{"compound": "Ce₃Si₂S₈I", "space_group": "C2/c", "method": "HSE06 hybrid DFT", "calculated smallest direct gap [eV]": 3.54, "experiment": "band gap = 2.92 eV (monoclinic)"}
{"compound": "LiSb₃O₈", "space_group": "P2₁/c", "method": "GW (G₀W₀@r2SCAN)", "calculated smallest direct gap [eV]": 3.64, "Z factor at the valence band edge": 0.77, "quasiparticle renormalization factor Z at the CBM": 0.82, "bandgap calculated with spin–orbit coupling (SOC) [eV]": 3.65, "calculated spin-orbit-corrected direct band-gap energy [eV]": 3.65}
{"compound": "RbNaAt₂", "space_group": "R3̄m", "method": "HSE06 hybrid DFT", "calculated smallest direct gap [eV]": 3.62, "bandgap calculated with spin–orbit coupling (SOC) [eV]": 2.66, "calculated spin-orbit-corrected direct band-gap energy [eV]": 2.66}
{"compound": "Cd₂VO₃(PO₄)", "space_group": "Cm", "method": "HSE06 hybrid DFT", "calculated smallest direct gap [eV]": 4.56, "bandgap calculated with spin–orbit coupling (SOC) [eV]": 4.41}
{"compound": "FeCm2SbO7", "space_group": "Imma", "method": "HSE06 hybrid DFT", "calculated smallest direct gap [eV]": 3.40, "bandgap calculated with spin–orbit coupling (SOC) [eV]": 2.90}
{"compound": "Rb2LiPbBr5", "space_group": "Cmc21", "method": "HSE06 hybrid DFT", "calculated smallest direct gap [eV]": 3.90, "bandgap calculated with spin–orbit coupling (SOC) [eV]": 3.30, "calculated spin-orbit-corrected direct band-gap energy [eV]": 3.38}
{"compound": "CaZnSbF", "space_group": "P4/nmm", "method": "HSE06 hybrid DFT", "calculated smallest direct gap [eV]": 0.96, "bandgap calculated with spin–orbit coupling (SOC) [eV]": 0.73, "calculated spin-orbit-corrected direct band-gap energy [eV]": 0.73}
{"compound": "GdCu₃(OH)₆Cl₃", "space_group": "P3̄m1", "method": "HSE06 hybrid DFT", "calculated smallest direct gap [eV]": 3.99}
{"compound": "RbLiPa₂S₅", "space_group": "I4/mcm", "method": "HSE06 hybrid DFT", "calculated smallest direct gap [eV]": 0.83}
{"compound": "CsKTl₂Br₄", "space_group": "P2/m", "method": "HSE06 hybrid DFT", "calculated smallest direct gap [eV]": 3.90, "bandgap calculated with spin–orbit coupling (SOC) [eV]": 3.57, "calculated spin-orbit-corrected direct band-gap energy [eV]": 3.67}
{"compound": "RbLiPuBr₅", "space_group": "C2/c", "method": "HSE06 hybrid DFT", "calculated smallest direct gap [eV]": 3.35}
{"compound": "CsRb₂WCl₈", "space_group": "P1̄", "method": "HSE06 hybrid DFT", "calculated smallest direct gap [eV]": 1.36}
{"compound": "Rb₃KBr₄", "space_group": "Cmmm", "method": "HSE06 hybrid DFT", "calculated smallest direct gap [eV]": 5.55, "bandgap calculated with spin–orbit coupling (SOC) [eV]": 5.37, "calculated spin-orbit-corrected direct band-gap energy [eV]": 5.37}
{"compound": "Na₂ZnSi₂S₆", "space_group": "Cc", "method": "HSE06 hybrid DFT", "calculated smallest direct gap [eV]": 4.39, "bandgap calculated with spin–orbit coupling (SOC) [eV]": 4.33}
{"compound": "CsCuRu₂O₈", "space_group": "R3̄", "method": "HSE06 hybrid DFT", "calculated smallest direct gap [eV]": 0.43}
{"compound": "Cs2ReCl6", "space_group": "Fm-3m", "method": "HSE06 hybrid DFT", "calculated smallest direct gap [eV]": 3.09}
{"compound": "C₁₄H₁₄CdCl₂N₂O", "space_group": "P1̄", "method": "HSE06 hybrid DFT", "calculated smallest direct gap [eV]": 2.77, "bandgap calculated with spin–orbit coupling (SOC) [eV]": 2.73}
{"compound": "CaLaAgSe₂S", "space_group": "Cmcm", "method": "HSE06 hybrid DFT", "calculated smallest direct gap [eV]": 2.50, "bandgap calculated with spin–orbit coupling (SOC) [eV]": 2.16}
{"compound": "C15H13N3O3", "space_group": "P-1", "method": "HSE06 hybrid DFT", "calculated smallest direct gap [eV]": 2.47, "bandgap calculated with spin–orbit coupling (SOC) [eV]": 2.47}
{"compound": "MnPuCl₅", "space_group": "C2/c", "method": "HSE06 hybrid DFT", "calculated smallest direct gap [eV]": 3.32}
{"compound": "C₆H₁₄Cl₂N₈Sn", "space_group": "P2₁/c", "method": "HSE06 hybrid DFT", "calculated smallest direct gap [eV]": 5.89, "bandgap calculated with spin–orbit coupling (SOC) [eV]": 5.82, "calculated spin-orbit-corrected direct band-gap energy [eV]": 5.89}
{"compound": "LiMnScF6", "space_group": "P-31c", "method": "r2SCAN+U", "calculated smallest direct gap [eV]": 4.97}
{"compound": "KNaFe₂Br₈", "space_group": "P3̄", "method": "r2SCAN+U+rVV10", "calculated smallest direct gap [eV]": 2.31}
{"compound": "K3WO3F3", "space_group": "R3", "method": "HSE06 hybrid DFT", "calculated smallest direct gap [eV]": 6.21, "bandgap calculated with spin–orbit coupling (SOC) [eV]": 6.13, "calculated spin-orbit-corrected direct band-gap energy [eV]": 6.13, "experiment": "K3WO3F3 (monoclinic, Cm): band gap = 4.3 eV (298 K); K3WO3F3 (phase not stated): band gap = 4.3 eV (single crystal, inter-band transition energy)"}